Computed values

formula; symmetry; theory; magnetic moment per atom [μB/atom]
MgZr3N; Cmcm; r²SCAN; 0.0
barium bismuth tantalate; Cmc2_1; r²SCAN; 0.0